Computed values

We ran harmonic transition-state theory on optB88-vdW//rev-vdW-DF2 on the reaction of adsorbed cyclo[CCCH2CH2CHCHCH2CH2] with adsorbed O to adsorbed cyclo[CCCH2CH2CHCHCH2CH] and OH on Ru(0001) (remark: the same calculation in rev-vdW-DF2 missed its lab check on barriers) and found that its log10 of the forward rate constant in s⁻¹ at 200 °C, per site at unit coverages is -1.9, its log10 of the forward rate constant in s⁻¹ at 300 °C, per site at unit coverages is 0.7, its log10 of the forward rate constant in s⁻¹ at 400 °C, per site at unit coverages is 2.5 and its common logarithm of the rate constant of the back reaction in s⁻¹ per site, at 300 °C and unit coverages is 4.3. When the reaction BHCl* → BH* + Cl* on Rh(111) is calculated with harmonic transition-state theory on rev-vdW-DF2 (remark: this method missed its lab check on barriers), the log₁₀ of the forward rate constant kf (s⁻¹) at 200 °C is 11.6, the log₁₀ of the forward rate constant kf (s⁻¹) at 300 °C is 11.7, the log₁₀ of the forward rate constant kf (s⁻¹) at 400 °C is 11.9 and the common logarithm of the rate constant of the back reaction in s⁻¹ per site, at 300 °C and unit coverages is 4.8. When the step in which adsorbed CH3CCHC(CH)O and adsorbed O react to give adsorbed CH3CCHC(C)O and adsorbed OH on Mo(321) is calculated with harmonic transition-state theory on optB88-vdW//rev-vdW-DF2 (remark: the same calculation in rev-vdW-DF2 missed its lab check on barriers), the log10 of the forward rate constant in s⁻¹ at 200 °C, per site at unit coverages is 1.2, the log10 of the forward rate constant in s⁻¹ at 300 °C, per site at unit coverages is 3.3, the log10 of the forward rate constant in s⁻¹ at 400 °C, per site at unit coverages is 4.7 and the common logarithm of the rate constant of the back reaction in s⁻¹ per site, at 300 °C and unit coverages is 4.0. When H atom transfer from adsorbed CH3CH(CH3)CH3 to the Al-terminated RuAl(100) surface, leaving CH3C(CH3)CH3* is calculated with harmonic transition-state theory on RPBE//rev-vdW-DF2 (remark: the reactant is unbound in this method, so this means little), the log₁₀ of the forward rate constant kf (s⁻¹) at 200 °C is -7.7, the log₁₀ of the forward rate constant kf (s⁻¹) at 300 °C is -4.3 and the log₁₀ of the forward rate constant kf (s⁻¹) at 400 °C is -1.9. We ran harmonic transition-state theory on rev-vdW-DF2 on SiCl3(a) → SiCl2(a) + Cl(a) on the Cu(111) facet (remark: this method missed its lab check on barriers) and found that its log₁₀ of the forward rate constant kf (s⁻¹) at 200 °C is 10.6, its log₁₀ of the forward rate constant kf (s⁻¹) at 300 °C is 11.0, its log₁₀ of the forward rate constant kf (s⁻¹) at 400 °C is 11.3 and its common logarithm of the rate constant of the back reaction in s⁻¹ per site, at 300 °C and unit coverages is 10.2. When *Al(C2H5)2I → *Al(C2H5)I + *C2H5 on the Al-terminated (110) facet of Al3Ta is calculated with harmonic transition-state theory on optB88-vdW//rev-vdW-DF2 (remark: the same calculation in rev-vdW-DF2 missed its lab check on barriers; no saddle was found on the path), the log₁₀ of the forward rate constant kf (s⁻¹) at 200 °C is 12.0, the log₁₀ of the forward rate constant kf (s⁻¹) at 300 °C is 12.5, the log₁₀ of the forward rate constant kf (s⁻¹) at 400 °C is 12.8, the common logarithm of the rate constant of the back reaction in s⁻¹ per site, at 300 °C and unit coverages is 13.1 and the log10 of the reactive uptake coefficient per gas-surface collision at T = 300 °C is 0.0. When the reaction CO* → C* + O* on Al-terminated Al3Ti(110) is calculated with harmonic transition-state theory on r2SCAN+rVV10//rev-vdW-DF2 (remark: the same calculation in rev-vdW-DF2 missed its lab check on barriers), the log₁₀ of the forward rate constant kf (s⁻¹) at 200 °C is 4.5, the log₁₀ of the forward rate constant kf (s⁻¹) at 300 °C is 5.7, the log₁₀ of the forward rate constant kf (s⁻¹) at 400 °C is 6.6, the common logarithm of the rate constant of the back reaction in s⁻¹ per site, at 300 °C and unit coverages is -4.9 and the log10 of the reactive uptake coefficient per gas-surface collision at T = 300 °C is -0.1. We ran harmonic transition-state theory on RPBE//rev-vdW-DF2 on dissociation of adsorbed SiHN(CH3)2 into SiN(CH3)2* and H* on Si-terminated t-MoSi2(112) (tetragonal) (remark: the surface itself rearranges; a lower path, on which other bonds change too, may exist; the barrier may be too low, as DFT didn't follow the whole path) and found that its log₁₀ of the forward rate constant kf (s⁻¹) at 200 °C is 7.4, its log₁₀ of the forward rate constant kf (s⁻¹) at 300 °C is 8.6 and its log₁₀ of the forward rate constant kf (s⁻¹) at 400 °C is 9.4.